compound, symmetry, theory, result
GeHfNZr, R3m, PET-MAD-S 1.6 (machine-learned potential), V/N 16 Å³/atom
GaGeHSr, P3m1, HSE, theoretical band-gap energy 0.9 eV